Calculated properties

| formula | symmetry | system | functional | remark | result |
|---|---|---|---|---|---|
| Ba₅Ca₂Sr₃Zn₂ | No. 107 | I4mm site ordering, fraction of unlike pairs = 29% | r²SCAN | - | E_f -0.04 eV atom⁻¹ |
| Ag₃BaO₆Pb₂ | No. 12 | - | GGA-PBEsol | - | average volume per atom 15.7 Å^3/atom |
| NaHg2GaS4 | Ama2 | - | r²SCAN | doubtful: it includes the strain energy of another functional's geometry | E_f -0.65 eV atom⁻¹ |
| Al₂Fe₃Ti | No. 123 | (001)-plane biaxial strain: -3.6% | MS2 | - | magnetic moment per atom 0.13 μB per atom |